{"formula": "Mo5 Ni1 Pt1 Ti1", "sg": "Pmm2, No. 25", "xc": "EAM (force field)", "shear modulus (Hill average) [GPa]": 86.94, "Young's modulus (Hill average) [GPa]": 229.0, "Poisson's ratio (Hill average)": 0.317, "longitudinal speed of sound in a polycrystal [km/s]": 5.614, "transverse speed of sound in a polycrystal [km/s]": 2.907, "elastic Debye temperature [K]": 386.4}